First-principles data

cubic copper (Cu) (Fm$\bar{3}$m), foreign Ge atom on the (111) crystal face, Ge adatom in a terrace hcp hollow of the unreconstructed stepped (332) surface, 11.7 Å terraces separated by close-packed B steps with triangular microfacets, one adatom per 7.6 Å of step | GGA-PBEsol (remark: converged only to about 0.04 eV) | work-function shift Δφ with respect to the clean surface: -0.03 eV